Simulation summary

Task: estimate the WC result for a (11-20) thin film of potassium bismuth sulfide (KBiS2) (approximately 10 Å thick, with Rb on the outermost K sites).
Answer: electron affinity χ 2.79 eV

Q: What does LDA give for the (110) surface of galena (lead(II) sulfide) (d_slab = 10.4 Å)?
A: The work function φ is 4.39 eV.
Experiment gives PbS (Fm-3m) a work function of 4.8 eV.

Task: estimate the WC result for a (001) thin film of niobium monocarbide (NbC) (approximately 11 Å thick).
Answer: D(E) averaged from about 0.2 eV below to about 0.2 eV above E_F 0.373 states/eV per atom

Q: What does HSE06@PBE give for a neutral tellurium interstitial (Te_i) in ZnCdTe2 [I-42d, No. 122] (supercell size: 32 atoms)?
A: The calculated widest DOS gap near the Fermi level E_F is 1.781 eV and the calculated energy of the lowest unoccupied state relative to the highest occupied state is 1.781 eV.

Task: estimate the PBEsol result for a titanium atom occupying a bismuth lattice site (Ti_Bi) (site 1 of 3) in a sheet of Bi3SbSe3Te3 (substitution level 1/6).
Answer: energy of substitution -1.13 eV

Q: What does PBE give for a copper atom occupying a lead lattice site (Cu_Pb) in rock-salt lead(II) telluride [Fm-3m, No. 225] (substitution level 1/16)?
A: The unit-cell parameter a is 6.548 Å, the average of the 6 shortest interatomic distances from the doping site is 3.051 Å and the volume change per atom is -0.960 %.

Task: estimate the HSE06@PBE result for a sheet of PbC2O4 [P-1] (1 layer).
Answer: electron affinity χ 2.36 eV

Task: estimate the HSE06@PBE result for a GeSi7(010) slab [Cmm2, No. 35] (H-terminated 4.7 Å slab).
Answer: electron affinity χ 3.72 eV